DFT results

compound  symmetry  functional  volume [Å³ per atom]
orthorhombic RuLaH$_{5}$  Immm  r²SCAN  9.6